Simulation summary

| Compound | Symmetry | System | Functional | Remark | Formation energy [eV/atom] | experimental value |
|---|---|---|---|---|---|---|
| Bi4Sb2S9 | - | sheet | DFT-r2SCAN | doubtful: it includes the strain energy of another functional's geometry | -0.34 | - |
| monoclinic Pt4GeSi3 | Pm, monoclinic | - | DFT-PBEsol | - | -0.65 | - |
| Ruddlesden-Popper Ba2PbO4 | I4/mmm, tetragonal | - | DFT-PBEsol | - | -2.08 | - |
| monoclinic CdZnCl4 (cadmium zinc chloride) | C2/m, monoclinic | - | PBE+D3(BJ) | - | -1.18 | - |
| orthorhombic Ge2SSe | Pmn21, orthorhombic | - | vdW-DF-C09 | doubtful: it includes the strain energy of another functional's geometry | -0.42 | - |
| pyrite-type PdSe2 | - | - | DFT (LDA) | - | -0.30 | - |
| rocksalt SiC | Fm-3m, cubic | - | PET-OMat-S (machine-learned potential) | - | 0.49 | SiC (cubic, beta, F-43m): formation enthalpy -65.3 kJ/mol, or -0.338 eV/atom (298.15 K) |
| monoclinic Cu-Pd-Sn compound Cu2PdSn | P21/m, monoclinic | - | DFT-r2SCAN | - | -0.18 | - |
| cubic Li4Ga4SiGe3 | P-43m, cubic | - | DFT-PBEsol | - | -0.22 | - |
| LiAgF4 | P21/c | - | DFT-PBEsol | - | -1.69 | - |
| SnCSi4 | Cm | - | DFT-PBEsol | - | 0.43 | - |
| trigonal Sn5SiGe6 | P31m, trigonal | - | PW91 | doubtful: it includes the strain energy of another functional's geometry | 0.05 | - |